Calculated properties

| Crystal | System | Theory | Remark | Length of the Ga–N bond [Å] | Ga(surface)-N(adsorbate) bond distance [Å] |
|---|---|---|---|---|---|
| GaN(10-10) slab with each top Ga terminated by a single NH2 and each top N by a single H | surface Ga atom (bonded to 3 N, and to N of the adsorbate; 1.8 Å below the adsorbate-free surface's top heavy atom) beside the adsorbed product of the step NH2* + aniline → NHPh* + NH3, coverage 1.01 per nm² | r2SCAN+rVV10 | the product may have lower forms | 1.95 | 1.90 |